DFT results

When rock salt LiCl(001) surface in #225 (d_slab = 5.1 Å) is calculated with HSEsol, the ionization energy is 8.12 eV.

When a sheet of Hf3S4Se2 in Cm (2 layers) is calculated with HSE06@PBE, the electron affinity is 4.76 eV.